Calculated properties

Task: estimate the r2SCAN result for an O atom (bonded to 2 In and 1 Ga; 3.79 Å from the defect) at an O vacancy holding two H (charge +2; as one H on metal and a hydroxyl; the missing O was bonded to 1 In and 3 Zn; nearest metals Zn at 1.9 Å, In at 1.9 Å, Zn at 2.0 Å, Zn at 3.1 Å and Zn at 3.2 Å) in a-InGaZnO4 at a low density of 4.75 g/cm³ (remark: such values missed their lab check; a learned potential made the glass).
Answer: oxygen-17 quadrupolar coupling C_Q 5.85 MHz and electric-field-gradient (EFG) asymmetry η 0.12